Computed values

[r2SCAN molecular dynamics] Si2N2O, Si primary knock-on atom (PKA), sinoite structure, axes c < b < a, bonded to 3 N and 1 O, 200-atom cell at 0 K, recoil about 3° off [100] and 59° from pointing at a bonded neighbour, passing 1.5 Å from the N atom 0.9 Å ahead, single trajectory at 51.4 eV: number of surviving N vacancies = 0.00, number of surviving O vacancies = 0.00, number of surviving Si vacancies = 1, final N_int + N_off-site + N_antisite = 2, number of replacement atoms (excluding antisites) = 1, final PKA displacement = 5.4 Å